We ran DFT-LDA on the (100) face of NpRu2Si2 [I4/mmm] (8.2 Å slab) and found that its net spin moment is 0.7 μB/atom. We ran GGA-PBEsol on a (001)-oriented film of BaSr (approximately 10 Å thick, with Eu on the outermost Sr sites) and found that its net spin moment is 1.8 μB/atom.